Computed values

beta-gallium sesquioxide (space group #12), iron at the gallium position paired with germanium at the gallium position (Fe<sub>Ga</sub>–Ge<sub>Ga</sub>), in its lowest form at each charge by DFT-r2SCAN (remark: the supercell may bias an open shell's anisotropy; not checked against measurements) → formation energy sensitivity to equibiaxial tensile strain in the (001) plane for the defect with charge 0, ∂E<sub>form</sub>/∂ε -73 meV/%, strain coefficient of the formation energy for uniaxial stress along [100], tension positive, charge state q = 0 -15 meV/%